At the GGA-PBEsol level, the (11-20) surface of CuPt-ordered Ga2PAs [R3m] (8.0 Å film) shows a calculated E<sub>g</sub>^dir of 0.993 eV. As measured, GaP0.5As0.5 (alloy, F-43m) has a smallest direct gap of 2.04 eV (polycrystal, 1e+17 carriers per cm³, 300 K, electroreflectance).